At the r2SCAN+rVV10 level, the (107) Ba3Mn2As2Te2 surface [I4/mmm] shows an IP of 3.7 eV.
At the r2SCAN+U level, the (0001) ilmenite-type MnGeO3 surface shows an IP of 4.5 eV.
According to r2SCAN+rVV10, the (100) Be2SiC2 surface [P-4m2] has an IP of 4.0 eV.
At the r2SCAN+U level, the (100) surface of Mn2WF7 [C2] shows an IP of 6.3 eV.
At the r2SCAN level, the (001) Sr2IrO5 surface [Pnma] shows an IP of 3.7 eV.
According to r2SCAN, the (01-12) NaHF2 surface [R-3m] has an IP of 8.7 eV.
According to r2SCAN+rVV10, the (001) Ba5Sb4 surface [Cmce] has an IP of 2.5 eV.
According to r2SCAN, the (010) Ba5Ti2Re2O13 surface [Cmcm] has an IP of 1.0 eV.
At the r2SCAN level, the (100) surface of NiPtF6 [Fm-3m] shows an IP of 8.5 eV.
According to r2SCAN+rVV10, the (100) CaY2S4 surface [I-4m2] has an IP of 4.9 eV.
According to r2SCAN, the (102) BaCuTeF surface [P4/nmm] has an IP of 3.2 eV.
At the r2SCAN level, the (101) surface of NbPO5 [C2221] shows an IP of 8.7 eV.
At the r2SCAN level, the (010) K3LiGe4 surface [Pnma] shows an IP of 2.6 eV.
At the r2SCAN level, the (221) K8CaSc6GeS16 surface [P2/m] shows an IP of 4.8 eV.
At the r2SCAN level, the (110) LaMoN3 surface [C2/c] shows an IP of 4.9 eV.
According to r2SCAN, the (10-14) NaAlGe3O8 surface [R-3m] has an IP of 6.4 eV.
At the r2SCAN level, the (011) Rb3AsTeS3 surface [Pnma] shows an IP of 4.6 eV.
At the r2SCAN level, the (011) KAg(NO3)F surface [P212121] shows an IP of 5.2 eV.
At the r2SCAN+rVV10 level, the (110) half-Heusler LiMgBi surface shows an IP of 4.4 eV.
At the r2SCAN level, the (001) GeO2 surface [P21/c] shows an IP of 7.8 eV.
At the r2SCAN+rVV10 level, the (100) MgInGaSe4 surface [I-4] shows an IP of 6.2 eV.
At the r2SCAN+rVV10 level, the (0001) C12N surface [R-3] shows an IP of 3.6 eV.
At the r2SCAN level, the (101) Pb2TiTcO6 surface [C2/m] shows an IP of 4.1 eV.
At the r2SCAN+D4 level, the (001) TeO2 surface [Pnma] shows an IP of 6.8 eV.
At the r2SCAN level, the (112) surface of BaHgO2 [I4/mcm] shows an IP of 4.8 eV.
According to r2SCAN, the (010) Be2As2O7 surface [P-1] has an IP of 8.7 eV.
According to r2SCAN, the (110) surface of AgSiF6 [P-1] has an IP of 9.5 eV.
According to r2SCAN+rVV10, the (100) surface of KAuSe2 [P4/mbm] has an IP of 5.5 eV.
According to r2SCAN, the (001) Sr3Al2O6 surface [I4/mmm] has an IP of 3.7 eV.
According to r2SCAN, the (100) Ca21Bi8Br18 surface [Fm-3m] has an IP of 4.2 eV.
At the r2SCAN level, the (10-12) CaBe4CN2 surface [P-3m1] shows an IP of 2.3 eV.
According to r2SCAN, the (11-20) CuVO3 surface [R3c] has an IP of 6.1 eV.